Simulation summary

cyclo-CCHCHCHCHCH adsorbed on W(110) by rev-vdW-DF2 => shortest interfacial C–W bond, adsorbate C to surface W 2.12 Å, longest C–C bond in the adsorbed species 1.48 Å